Simulation summary

crystal	space group	case	functional	remark	result
TaN	P-6m2	Bi migration by the vacancy mechanism, on Ta's site, paired with a vacancy of Ta	RPBE on r2SCAN geometries	not checked against measurements; a structure wasn't relaxed in its final electronic state; activation energies built on it missed their lab check	barrier to migration parallel to the (001) plane 3.72 eV; upper bound on the 3D migration barrier 4.05 eV; energy of the highest solute–vacancy exchange transition state above the lowest-energy solute–vacancy pair 1.82 eV
NiSi2	Fm-3m	Li migration by the interstitial mechanism	PBEsol on r2SCAN geometries	not checked against measurements	3D migration barrier 2.30 eV; highest saddle-point energy along the Li diffusion path relative to bulk Li 2.80 eV
diffusion of the pair of substitutional S and a vacancy on Al sites along the Σ3 (112)[1-10] symmetric tilt grain boundary in L12 Al3Sc	-	-	PBEsol	not checked against measurements	activation energy for migration along [1-10] 1.41 eV; activation energy for migration along [11-1] 1.75 eV; lowest activation energy for migration along the boundary minus that in the bulk 0.06 eV; migration barrier in the easiest direction minus the bulk's, plus the segregation energy -1.63 eV
tetragonal TiAlN2	#141	vacancy-assisted diffusion of substitutional antimony on nitrogen sites, an ordered alloy	optB86b-vdW on r2SCAN geometries	not checked against measurements; activation energies built on it missed their lab check	barrier to migration parallel to the (001) plane 3.45 eV; upper bound on the 3D migration barrier 3.64 eV; energy of the highest solute–vacancy exchange transition state above the lowest-energy solute–vacancy pair 2.43 eV
diffusion of the pair of substitutional As and a vacancy on Si sites along the (113) twin boundary in C54 TiSi2	-	with a the shortest axis and c the longest	r2SCAN	not checked against measurements	activation energy for migration along [1-10] 1.14 eV; migration energy barrier for the in-plane direction perpendicular to [1-10] 1.55 eV; lowest activation energy for migration along the boundary minus that in the bulk 0.44 eV; migration barrier in the easiest direction minus the bulk's, plus the segregation energy -1.33 eV
cubic RuTi	#221	vacancy-mediated migration of potassium, on Ru's site, paired with a vacancy of Ru	PBEsol on r2SCAN geometries	not checked against measurements; activation energies built on it missed their lab check	3D migration barrier 4.14 eV; energy of the highest solute–vacancy exchange transition state above the lowest-energy solute–vacancy pair 4.14 eV
IrO2	P42/mnm	Be migration by the vacancy mechanism, on Ir's site, paired with a vacancy of Ir	PBEsol on r2SCAN geometries	not checked against measurements; a structure wasn't relaxed in its final electronic state; a lower path may be missing; activation energies built on it missed their lab check	Em along [1-10] 3.66 eV; upper bound on the 3D migration barrier 4.13 eV; energy of the highest solute–vacancy exchange transition state above the lowest-energy solute–vacancy pair 3.77 eV